r2SCAN+U predicts that triclinic V6CuO15 in P1 has a calculated bandgap energy of 0.0 eV.
r2SCAN gives monoclinic AgLaSe2 in P21/c a calculated bandgap energy of 1.4 eV.
PBE0 predicts that cubic PbZrO3 in Pm-3m has a calculated bandgap energy of 4.2 eV.
r2SCAN predicts that trigonal Pd3MgY2 in P-3m1 has a calculated bandgap energy of 0.0 eV.
HSE06 gives monoclinic ZrHfO4 in P21 a calculated bandgap energy of 5.7 eV.
HSE06+D3 predicts that hexagonal CuY3SiS7 in P63 has a calculated bandgap energy of 2.6 eV.
HSE06 predicts that orthorhombic HfP2S6 in Fdd2 has a calculated bandgap energy of 3.2 eV.
HSE06 predicts that hexagonal YSF has a calculated bandgap energy of 3.6 eV.
HSE06 predicts that monoclinic InNaGeSe4 in P21/c has a calculated bandgap energy of 2.4 eV.
HSE06 gives 15R-ZnS a calculated bandgap energy of 3.5 eV. When ZnS (β, zincblende, F-43m) is measured, the band gap is 3.84 eV.
r2SCAN+rVV10 predicts that monoclinic In5TlS7 in P21/m has a calculated bandgap energy of 0.8 eV.
DD-RSH-CAM with spin-orbit coupling gives Sr3As4 in Fdd2 a calculated bandgap energy of 1.2 eV.